DFT results

Si<sub>2</sub>N<sub>2</sub>O (space group Cmc2<sub>1</sub>), sinoite, axes with c < b < a, shearing (100) in [001], with the rest of the stress tensor relaxed by RPBE => true shear stress (at 34.1% shear strain) 17.1 GPa, true shear stress (at 35% shear strain) 15.4 GPa
TaAl<sub>3</sub> (space group I4/mmm), D0₂₂, ideal shear in the (110)[1-11] system, relaxed (other stresses zero) by DFT-PBEsol (remark: past the first instability in r2SCAN) => true shear stress (at 21% shear strain) 13.8 GPa, true shear stress (at 22.8% shear strain) 13.7 GPa, true shear stress (at 24.5% shear strain) 12.9 GPa
Be (space group P63/mmc), in shear on (10-10) along [-12-10], other stresses relaxed by DFT-r2SCAN => true shear stress (at 1.4% shear strain) 2.06 GPa, true shear stress (at 3.5% shear strain) 5.05 GPa, true shear stress (at 7% shear strain) 9.45 GPa, true shear stress (at 10.5% shear strain) 12.7 GPa, true shear stress (at 12.2% shear strain) 13.7 GPa, true shear stress (at 14% shear strain) 14.3 GPa
AlAs (space group F-43m), constant hydrostatic P = −2 GPa, (111)[11-2] shear, other σ<sub>ij</sub> relaxed, stress and strain referenced to the state under P alone by DFT-r2SCAN => true shear stress (at 1.4% shear strain) 0.50 GPa, true shear stress (at 3.5% shear strain) 1.21 GPa, true shear stress (at 7% shear strain) 2.27 GPa, true shear stress (at 10.5% shear strain) 3.19 GPa, true shear stress (at 14% shear strain) 3.98 GPa, true shear stress (at 17.5% shear strain) 4.66 GPa
Co (space group P6<sub>3</sub>/mmc), (0001)[1-100] shear at a constant hydrostatic pressure of 4 GPa, other stress components relaxed, stress and strain relative to the hydrostatic state by DFT-r2SCAN => true shear stress (at 8.3% shear strain) 4.12 GPa, true shear stress (at 8.8% shear strain) 4.11 GPa, true shear stress (at 9.2% shear strain) 4.04 GPa
Ge (space group Fd-3m), ordered alloy with C on 1 of 16 Ge sites, F-43m Ge<sub>15</sub>C cell, zero net charge, (111)[11-2] shear deformation with all other strains free to relax by DFT-r2SCAN => true shear stress (at 1.4% shear strain) 0.61 GPa, true shear stress (at 3.5% shear strain) 1.52 GPa, true shear stress (at 7% shear strain) 2.91 GPa, true shear stress (at 10.5% shear strain) 4.05 GPa, true shear stress (at 14% shear strain) 4.95 GPa, true shear stress (at 17.5% shear strain) 5.54 GPa
Al<sub>3</sub>Sc (space group Pm-3m), L12, (110)[1-10] shear, remaining stress components relaxed to zero by RPBE => true shear stress (at 1.4% shear strain) 1.00 GPa, true shear stress (at 3.5% shear strain) 2.46 GPa, true shear stress (at 7% shear strain) 4.64 GPa, true shear stress (at 10.5% shear strain) 6.45 GPa, true shear stress (at 14% shear strain) 7.68 GPa, true shear stress (at 17.5% shear strain) 8.33 GPa
Sn (space group I4<sub>1</sub>/amd), white-tin-type structure, (110)[001] shear, other stresses relaxed by DFT-r2SCAN => true shear stress (at 1.4% shear strain) 0.39 GPa, true shear stress (at 3.5% shear strain) 0.94 GPa, true shear stress (at 7% shear strain) 1.75 GPa